Cs2KVBr6 (Fm-3m), spins alternating (111) planes by LDA (remark: doubtful: it includes the strain energy of another functional's geometry) → total energy referenced to the ferromagnetically initialised calculation 16.95 meV per V atom
CsCl-type SnTe by r²SCAN → E_f 0.05 eV/atom [experiment: SnTe (NaCl structure (B1), Fm-3m): formation enthalpy -61.2 kJ/mol (298 K)]
Tl2YBiS4 (P2/m) by AM05 → E_f -0.98 eV/atom
Lu3PbC (Pm-3m, cubic) by HSE → volume 22.0 Å3/atom
Dy2Pd3ZnSi4 (P-4m2, tetragonal) by GGA-PBEsol → density of states within about 0.2 eV of the Fermi energy 1.775 states/eV per atom, electron spin polarization in an energy window around E_F -81.26 %, largest atomic spin magnetic moment 4.707 μ_B
Hg2Cd2S3Te (Cm) by SevenNet-l3i5 (machine-learned potential) → E_f -0.34 eV/atom
ScTiIr2 (P4/mmm, tetragonal) by GGA-PBEsol → E_f -0.93 eV/atom
Li5NI2 (Immm, orthorhombic) by PET-OMAD-S+D3(BJ) (machine-learned potential) → lowest Γ-point phonon frequency excluding acoustic modes (imaginary reported as negative) 61.28 cm⁻¹